LaCuOS in P4/nmm, S vacancy, in the growth that favours it most
functional: r²SCAN with HSE06 band edges
remark: further charges may be stable
formation energy (E_F = E_g/2): 2.22 eV